Simulation summary

The band of the Si-O stretch of OH bonded to Si (mixed with the motion of the slab's own bonds; 2 modes per cell) at the reacting site before the step O-SiH2I* + H2O → O-SiH2(OH)* + HI (earlier: SiH2I2 binds at O-H and loses I as HI) on α-cristobalite SiO2(101) with 4.9 single silanols per nm² (1.6 nm² cell) was studied in r2SCAN+rVV10 (remark: such values missed their lab check in r2SCAN+rVV10), where its harmonic wavenumber (intensity-weighted mean) equals 947 cm-1 and its harmonic wavenumber with D in place of H equals 924 cm-1.
Within HSE, a Sc–C defect pair (Sc_Hf–C_O) in monoclinic HfO2 in P2_1/c (charge +2, spin 1/2, on the O site with 3 Hf at a mean 2.08 Å, about C1 symmetry, nucleus: Sc with 6 O at 2.04 to 2.24 Å and 1 C at 2.65 Å, part of the defect, 2.65 Å from the atom with the most spin) (remark: transition-metal guests' couplings missed their lab check) is found to have a principal ⁴⁵Sc hyperfine value (smallest in size) of -2.68 MHz, a principal ⁴⁵Sc hyperfine value (middle in size) of -3.18 MHz, a principal ⁴⁵Sc hyperfine value (largest in size) of -4.89 MHz and a core-polarization part of the isotropic ⁴⁵Sc hyperfine coupling of -0.32 MHz.
Within LDA, Sc-doped polar orthorhombic Hf0.5Zr0.5O2 (Pca2₁) with Sc on 12.5% of cation sites and charge-compensating vacancies on 3.12% of O sites ((111) film at 0% biaxial strain, one quasi-random Hf14Zr14Sc4O62 cell, lowest unconstrained path found for polarization reversal in 32 formula units) (remark: not checked against measurements) is found to have a switching barrier of 16.4 meV per formula unit.
A Si substitutional on P in zinc-blende InP (charge 0, spin 1/2, about Cs symmetry, nucleus: P with 4 In at 2.55 to 2.57 Å, 4.16 Å from the atom with the most spin) was studied in r2SCAN on HSE06 geometries (remark: sensitive to the k-mesh), where its net spin on the atom (in its Voronoi cell) equals 0.026 electrons.
A Ga atom (bonded to 4 O at 1.81 to 1.84 Å) in amorphous indium-gallium oxide (1:5 In:Ga) (defect-free, quenched sample 3) was studied in r2SCAN with semicore states (remark: such values missed their lab check; a learned potential made the glass), where its quadrupole coupling C_Q of ⁷¹Ga equals 16.3 MHz.
Within G0W0@ωB97X-D3(BJ)//ωB97X-D3(BJ), gaseous CoCl(NH2) (name: amidochlorocobalt) (remark: not checked against measurements) is found to have a binding energy of occupied level 1 (counted from the highest, with levels of like energy grouped) of 9.8 eV, a binding energy of occupied level 2 (counted from the highest, with levels of like energy grouped) of 10.0 eV, a binding energy of occupied level 3 (counted from the highest, with levels of like energy grouped) of 10.1 eV, a binding energy of occupied level 4 (counted from the highest, with levels of like energy grouped) of 10.8 eV, a binding energy of occupied level 5 (counted from the highest, with levels of like energy grouped) of 11.1 eV and a binding energy of occupied level 6 (counted from the highest, with levels of like energy grouped) of 11.1 eV.
The Ti_Rh-N_i pair in Rh in Fm-3m (108-site supercell, 4.26 Å apart, sharing 1 host neighbour, N beside 6 Rh) was studied in r²SCAN, where its change in the relaxation volume on pairing equals -0.3 Å³, its largest displacement of a host atom equals 0.12 Å, its Bader charge of Ti equals 1.53 e, its shortest Ti-Rh distance equals 2.62 Å, its displacement of Ti off the lattice site equals 0.01 Å and its Bader charge of N equals -0.88 e.
Within LAK on r2SCAN geometries, an O atom (bonded to 1 Ga and 3 Zn; 3.44 Å from the defect) at interstitial H (charge -1; as a hydroxyl; nearest metals Zn at 2.4 Å, Ga at 2.5 Å, Ga at 2.6 Å, Zn at 2.7 Å and Ga at 3.0 Å) in amorphous Ga-Zn oxide (Ga:Zn = 1:1) (remark: such values missed their lab check; a learned potential made the glass; metals trap two of the electrons; includes a lasting rearrangement of the glass) is found to have a quadrupole coupling C_Q of ¹⁷O of -3.19 MHz.
the gas-phase ion-pair formation e⁻ + Hf(SiH3)(NMe2)3 → Hf(NMe2)3⁺ + SiH3⁻ + e⁻ was studied in B2GP-PLYP-D3(BJ)//ωB97X-D3(BJ) (remark: not checked against measurements), where its thermochemical threshold energy at 0 K equals 7.11 eV.
Within r2SCAN with semicore states, an O atom (bonded to 2 Ga and 1 Zn at 1.82 to 1.93 Å) in amorphous gallium-zinc oxide (1:2 Ga:Zn) (defect-free, quenched sample 6) (remark: such values missed their lab check; a learned potential made the glass) is found to have a quadrupole coupling C_Q of ¹⁷O of 5.26 MHz.
The reaction Si-Si + H2S → Si-SH + H-Si of one molecule with one Si-Si bond in hydrogenated amorphous silicon carbide (a-SiC:H, 42 at.% H, Si40C44H60 cell) (at one 2.4 Å bond picked for a low transition state, with the attacked Si bonded to 3 C and 1 Si, and the leaving Si to 3 C and 1 Si at angles of 96°, 101° and 118° to the bond, at the transition state) was studied in r2SCAN+rVV10 (remark: the glass is a bond-switching model; other bonds change too), where its imaginary wavenumber with the rest of the glass held still equals 863 cm-1, its distance from the attacked Si to the leaving Si equals 2.71 Å, its distance from the attacked Si to the molecule's S equals 2.98 Å, its distance from the molecule's S to the transferred H equals 1.96 Å and its distance from the leaving Si to the transferred H equals 1.94 Å.
An ordered monolayer of the aminosilane C15H36N2Si (O-H* + R-SiMe2(NMe2) → O-SiMe2R* + HNMe2, R = 11-aminoundecyl) on 4H-SiC(0001), with one OH on each top Si atom (2.04 molecules per nm², 1 per cell) was studied in BEEF-vdW on rev-vdW-DF2 geometries (remark: not checked against measurements; on the hexagonally stacked one of this polytype's two terraces), where its reaction energy per molecule (from the uncoated surface and the gas, negative if favourable) equals -0.90 eV.